{"formula": "W4Se7Te", "sg": "Cm", "xc": "GFN1-xTB (tight binding)", "remark": "doubtful", "effective mass of electrons [m0]": 0.57}
{"formula": "Sn3PO4F3", "sg": "R3, no. 146", "case": "+1.6% uniaxial deformation along [1-100]", "xc": "LAK", "effective mass of electrons [m0]": 0.80}
{"formula": "bismuth chloride", "case": "2D form, uniaxial strain ε_yy = +0.8%, y in-plane and ⊥ shortest lattice vector", "xc": "DFT-LDA", "effective mass of electrons [m0]": 0.68}
{"formula": "WMoO6", "case": "sheet, +0.5% uniaxial strain along a shortest lattice vector", "xc": "GGA-PBE", "effective mass of electrons [m0]": 0.53}
{"formula": "ordered Zr0.5Ti0.5O2", "sg": "P-4m2, no. 115", "case": "10 GPa", "xc": "GGA-PBE", "remark": "doubtful", "effective mass of electrons [m0]": 0.98}
{"formula": "tantalum pentoxide", "sg": "Pmmn, no. 59", "case": "-1.5% uniaxial deformation along [001]", "xc": "GGA-PBE", "effective mass of electrons [m0]": 0.40}
{"formula": "ordered Sc0.8In0.2N", "sg": "R-3m, no. 166", "xc": "DFT-LDA", "effective mass of electrons [m0]": 0.35}
{"formula": "ordered Mg0.25Cd0.75S", "sg": "Amm2, no. 38", "xc": "r2SCAN meta-GGA", "effective mass of electrons [m0]": 0.19}
{"formula": "Co2CaO4", "sg": "Pmmn, no. 59", "xc": "r²SCAN+rVV10", "remark": "doubtful", "effective mass of electrons [m0]": 1.09}
{"formula": "Cd4Sb6ICl", "sg": "C2, no. 5", "xc": "vdW-DF-cx", "effective mass of electrons [m0]": 0.26}
{"formula": "Sc2InAl2N5", "sg": "R-3m", "xc": "GGA-PBEsol", "effective mass of electrons [m0]": 0.40}
{"formula": "Ga2AlIn3S3Se3", "sg": "Cm, no. 8", "xc": "DFT-LDA", "effective mass of electrons [m0]": 0.13}
{"formula": "CdGeSb2Se5", "sg": "P3m1, no. 156", "case": "-0.5% (0001) biaxial strain", "xc": "rev-vdW-DF2", "remark": "doubtful: the gap is so narrow that the bands may be inverted", "effective mass of electrons [m0]": 0.15}
{"formula": "ordered Zr0.75Hf0.25O2", "sg": "P-4m2, no. 115", "case": "at the lattice parameters of Zr3TiO8", "xc": "GGA-PBEsol", "effective mass of electrons [m0]": 0.82}
{"formula": "ordered In0.5Al0.5N", "sg": "P3m1, no. 156", "case": "+0.5% (0001) biaxial strain", "xc": "GGA-PBE", "effective mass of electrons [m0]": 0.13}
{"formula": "cubic cesium cadmium bromide", "xc": "LDA (VWN)", "effective mass of electrons [m0]": 0.12}